DFT results

180° domain wall on the (110) plane of Pca2_1 Zr0.75Hf0.25O2, with the tetragonal pattern kept and the polar layers shifted by half a cell, cations ordered with one Hf in each 12-atom cell by LDA on r²SCAN+rVV10 geometries (remark: not checked against measurements; the cell's two walls differ) => wall energy 378.9 mJ/m², barrier for the whole wall to move one step (with oxygen staying in its cation tetrahedron) 29.4 mJ/m²
the 180° domain wall on (21-30) in wurtzite CuBr, an IDB* with a kink every 2½ cells, whose step moves those kinks, at -3% biaxial strain across the polar axis by LDA on r²SCAN+rVV10 geometries (remark: not checked against measurements; the cell's two walls may interact; the functionals may have ended in unlike forms of the wall; a lower form on the path isn't counted) => wall energy -5.7 mJ/m²
(11-20)-oriented 180° wall in LiNbO3 (R3c), Y-wall, -3% biaxial strain in the plane normal to the polar axis by LDA on r²SCAN+rVV10 geometries (remark: not checked against measurements) => wall energy 142 mJ/m², barrier for the whole wall to move one step 62.8 mJ/m²
180° DW on (100) in tetragonal Pb0.667Ca0.333TiO3, one randomly disordered 180-site structure by HSE06 on r²SCAN+rVV10 geometries (remark: not checked against measurements; the walls aren't all flat) => wall energy 207 mJ/m²